With DFT-PBE, we obtain for monoclinic SnTi2Pb3O9 (space group Pm) (uniaxially strained by -1.6% along [010]) a strain energy per atom of 1.286 meV per atom and a uniaxial tensile stress (negative in compression) of -1.736 GPa.